Computed values

Compound & Symmetry & System & Theory & Remark & Result \\
\hline
molybdenum disilicide & I4/mmm, #139 & freestanding 1.17-nm-thick (001)-oriented thin film, conduction along [010] at 300 K, partitioned by atomic-sphere projection weights, slab of 9 atomic layers cleaved to leave Si 1.29 Å above the underlying Mo plane on each face, ordered array of 9.7 Cl adatoms per nm² on the upper face & r2SCAN & the adsorbed atoms are so close that they probably repel and overlap & relative contribution of adsorbed chlorine to the ballistic conductance 2.9 %; fraction of the ballistic conductance carried by layer 1 from the top (Si) 2.3 %; fraction of the ballistic conductance carried by layer 2 from the top (Mo) 40.7 %; fraction of the ballistic conductance carried by layer 3 from the top (Si) 1.0 %; fraction of the ballistic conductance carried by layer 4 from the top (Si) 1.8 %; fraction of the ballistic conductance carried by layer 5 from the top (Mo) 15.9 % \\
CuAu-ordered Ga₀.₅Al₀.₅As & P4̄m2, #115 & Rh-for-Ga substitution (Rh_Ga), alloy with an ordered atomic arrangement & HSE06 & less sure for a partly filled d or f shell; a charge may not be stable & (+1/+2) CTL above the VBM 0.07 eV; (+1/+2) CTL below the CBM 1.78 eV; (-2/-1) CTL above the VBM 1.77 eV; (-2/-1) CTL below the CBM 0.08 eV \\